compound & case & functional & remark & ¹⁷O C_Q [MHz] \\
\hline
a-InGaZnO$_{4}$ (cooling rate 270 K/ps) & O atom (bonded to 1 In, 1 Ga and 2 Zn; 3.61 Å from the defect) at an O vacancy holding one H (charge -1; as H on metal; the missing O was bonded to 1 In, 1 Ga and 2 Zn; nearest metals Ga at 1.9 Å, Zn at 2.4 Å, Zn at 2.5 Å, In at 2.9 Å and Ga at 3.4 Å) & LAK on r²SCAN geometries & such values missed their lab check; a learned potential made the glass; it may ionize in a larger cell; metals trap two of the electrons, and in HSE06 such forms are almost never as stable as charge +1 & -1.61 \\